DFT results

| crystal | symmetry | case | functional | remark | result | observed |
|---|---|---|---|---|---|---|
| Fe2Pd7 | Fmmm | - | PBEsol+DMFT | - | largest lasting moment of a d shell in the paramagnet 3.029 μB; largest instantaneous moment of a d shell 3.134 μB | - |
| Nb2SrBa3O9 | P-3m1 | (10-10) biaxial strain, ε = -3% | HSE06+BSE | - | binding energy of the lowest direct exciton 0.647 eV; refractive index at 589 nm with excitons 2.215 | - |
| In3Al2P3As2 | Imm2 | -1% biaxial strain in the (001) plane | HSE | - | longest distance from P to its first shell of neighbours 2.545 Å; strain normal to the (001) plane 1.041 % | - |
| LaCuSi | P-6m2 | - | r²SCAN | - | density of states within about 0.2 eV of the Fermi level 0.639 states/eV per atom; mean Fermi velocity 2.507 10⁵ m/s; Drude plasma energy (mean over directions) 2.625 eV; Drude plasma energy (in the basal plane) 2.961 eV; Drude plasma energy (along c) 1.770 eV; resistivity times mean free path, ρλ (mean over directions) 28.27 10⁻¹⁶ Ω m² | - |
| Ga2CuAg | I4/mmm | - | DFT-LDA | doubtful: it includes the strain energy of another functional's geometry | energy of formation 0.05 eV/atom | - |
| Ga3In2P4Sb | R3m | (0001) biaxial strain, ε = +1.6% | r²SCAN | - | strain normal to the (0001) plane -0.763 % | - |
| ZnS | R3m | (0001) biaxial strain, ε = +4.5% | HSE | - | lattice constant a 4.008 Å; lattice constant c 36.66 Å; density 3.808 g/cm³; mean distance to the nearest neighbour 2.358 Å; shortest distance from S to its first shell of neighbours 2.357 Å; longest distance from S to its first shell of neighbours 2.418 Å | unstrained ZnS (12R, R3m): a = 3.82, c = 37.44 Å; unstrained ZnS (α (hexagonal), P63mc): density = 4.09 g/cm³ (theoretical density) |
| PtK2Te2 | Cmc21 | - | GGA-PBEsol | - | volume 32.6 Å³/atom | - |
| AuPd2 | C2/c | - | GGA-PBEsol | - | volume 15.4 Å³/atom | - |
| LiEuSF | P4/nmm | - | HSE12s | without LO-TO splitting | top optical phonon 470 cm-1 | - |
| Na4SrP2 | R-3m | - | r²SCAN | - | lowest optical phonon at the zone centre (negative if imaginary) 83.35 cm⁻¹ | - |
| zincblende GaN | F-43m | uniaxial ε_[111] = +3%, ε_⊥ = 0 | DD-PBE0 | - | calculated smallest direct gap 2.660 eV | unstrained GaN (zincblende, F-43m): band gap = 3.28 eV |
| Pd3Cs2Se4 | Fmmm | - | r²SCAN | without LO-TO splitting | top optical phonon 244 cm-1 | - |
| BaRuIrAs2 | I-4m2 | - | r²SCAN | - | density of states within about 0.2 eV of the Fermi level 0.413 states/eV per atom; Drude plasma energy (mean over directions) 3.339 eV; Drude plasma energy (in the basal plane) 3.738 eV; Drude plasma energy (along c) 2.346 eV; resistivity times mean free path, ρλ (mean over directions) 21.35 10⁻¹⁶ Ω m²; resistivity times mean free path, ρλ (in the basal plane) 17.79 10⁻¹⁶ Ω m² | - |
| Cs2TeS2 | Cmc21 | - | GGA-PBEsol | - | hole mass (harmonic mean over directions) 1.325 m_e; shear modulus (Hill average) 9.71 GPa; Young's modulus (Hill average) 24.18 GPa; Poisson's ratio (Hill average) 0.245; longitudinal speed of sound in a polycrystal 2.542 km/s | - |
| W5Ta4 | P-3m1 | - | EAM (force field) | - | shear modulus (Hill average) 109.9 GPa; Young's modulus (Hill average) 287.4 GPa; elastic constant C11 405.7 GPa; elastic constant C12 178.6 GPa; elastic constant C13 165.0 GPa; elastic constant C33 409.4 GPa | - |
| Ni2Zn3Y | Cmmm | - | PET-OMat-S (machine-learned potential) | without LO-TO splitting | top optical phonon 271 cm-1 | - |
| ordered Rb2S0.5Se0.5 | R-3m | - | rVV10 | - | volume 40.7 Å³/atom | - |
| Cs3F2Br | P-3m1 | - | GGA-PBEsol | - | mean electron mass 0.39 m_e | - |
| La2MgY | Fm-3m | - | GGA-PBEsol | without LO-TO splitting | top optical phonon 186 cm-1 | - |
| AgGa4AlTe8 | P-42m | - | GGA-PBEsol | - | shear modulus (Hill average) 17.17 GPa; Young's modulus (Hill average) 43.98 GPa; elastic constant C11 52.29 GPa; elastic constant C12 32.15 GPa; elastic constant C13 23.04 GPa | - |
| W4Nb3 | R-3m | - | GGA-PBEsol | - | elastic constant C33 364.7 GPa; elastic constant C44 118.2 GPa; Poisson's ratio (Hill average) 0.323; longitudinal speed of sound in a polycrystal 5.197 km/s; transverse speed of sound in a polycrystal 2.656 km/s; elastic Debye temperature 348.9 K | - |
| AuTi4SiN2 | P-6m2 | - | PET-OMat-S (machine-learned potential) | - | lowest optical phonon at the zone centre (negative if imaginary) 79.11 cm⁻¹ | - |
| In3MgBa2 | Cm | - | r²SCAN | - | density of states within about 0.2 eV of the Fermi level 0.484 states/eV per atom | - |